| Crystal | System | Method | Remark | Result |
|---|---|---|---|---|
| gas-phase reaction Hf(CH3O)(MeCp)2(CH3) + cyclo[NHSiH2NHSiH2] → Hf(NHSiH2NHSiH2CH3)(CH3O)(MeCp)2 | second reactant: a molecular model of a silazane ring of two Si; surface modeled: silicon nitride | r2SCAN-D4//ωB97X-D3(BJ) | not checked against measurements; a structure keeps a stray imaginary mode | activation enthalpy at 298 K (from separated reactants, singlet path) 63.5 kJ/mol |
| twin boundary on (102) in the C54 phase of TiSi2 | axes labelled shortest to longest as a, b, c | r²SCAN | not checked against measurements; the work of separation may be too high; may not be converged | work of separation 3.02 J/m² |
| free-standing (101) slab of monoclinic (P21/c) HfO2 with 3 cation layers | adsorbate-free | r2SCAN on r2SCAN+rVV10 geometries | not checked against measurements; the film left that phase as it relaxed, and what it became depends on the search | excess energy per surface area (mean of both faces, relative to the crystal) 1.576 J/m²; energy relative to the bulk monoclinic (P21/c) phase 1338.4 meV per cation; magnitude of the difference between its faces' vacuum levels 0.00 eV |
| OH-terminated amorphous Al2O3 (7.2 OH nm⁻²) | tricarbonyl(trimethylenemethane)ruthenium adsorbed on a full inhibitor layer of butylphosphonic acid (bound by BuPO3H2 + OH* → PC4H10O3* + H2O; 5.4 per nm²), surface cell area 1.11 nm², p = 10 Pa | transition-state theory on r2SCAN+rVV10 | not checked against measurements; one patch of a glass that a learned potential made; the reference layer relaxed to a lower form; the slab has a lower form; with estimated vibrations | log10 of the equilibrium fractional coverage by the intact molecule, ignoring reactions (250 °C) -9.0 |